Simulation summary

| crystal | symmetry | case | lab value | method | remark | result |
|---|---|---|---|---|---|---|
| Sr2Ca2AsBiO | #107 | - | - | GLLB-SC | doubtful | hole mass (harmonic mean over directions) 0.355 m_e |
| SrO2 | #139 | at 3 GPa | - | LDA | doubtful | hole mass (harmonic mean over directions) 2.206 m_e |
| HgCuAgSiS4 | #82 | - | - | TASK | doubtful | hole mass (harmonic mean over directions) 0.663 m_e |
| Cs4Pb4I3Cl9 | Pm | - | - | PBEsol | doubtful | hole mass (harmonic mean over directions) 1.657 m_e |
| TaOBr2I | #12 | - | - | LDA | - | hole mass (harmonic mean over directions) 2.041 m_e |
| ScO2 | C2/m | - | - | BLYP | doubtful | hole mass (harmonic mean over directions) 2.422 m_e |
| InSbCl6 | C2/m | - | - | r²SCAN+D3(BJ) | - | hole mass (harmonic mean over directions) 1.070 m_e |
| Nb2GaScO8 | #2 | +3% biaxial strain in the (010) plane | - | r²SCAN | - | hole mass (harmonic mean over directions) 2.027 m_e; energy relative to the unstrained cell 20.77 meV/atom; mean in-plane stress, positive in tension 10.00 GPa |
| CdS | I-4m2 | on the lattice of MnS | unstrained CdS (phase not stated): hole mass = 0.8 m_e (weighted average) | HSE06 | - | hole mass (harmonic mean over directions) 0.418 m_e |
| Ba2Ca2SbBiS | I4mm | - | - | HSE06 | doubtful | hole mass (harmonic mean over directions) 0.262 m_e |
| CBr4N2S3 | #33 | at 1 GPa | - | r²SCAN+D4 | doubtful | hole mass (harmonic mean over directions) 2.596 m_e |
| bismuthinite (Bi2S3) | - | -3% uniaxial strain along [001], other dimensions held | - | r²SCAN+D3(BJ) | - | hole mass (harmonic mean over directions) 0.821 m_e; energy relative to the unstrained cell 5.432 meV/atom; uniaxial stress, positive in tension -2.351 GPa |
| RbBrF | #139 | - | - | r²SCAN | - | hole mass (harmonic mean over directions) 2.158 m_e |
| InBNP | #12 | - | - | vdW-DF2 | - | hole mass (harmonic mean over directions) 0.329 m_e |
| Al2PbCaO5 | #8 | - | - | MGGAC | doubtful | hole mass (harmonic mean over directions) 1.269 m_e |
| CsBiSSe | R3m | -1.6% biaxial strain in the (0001) plane | - | r²SCAN | doubtful | hole mass (harmonic mean over directions) 0.695 m_e |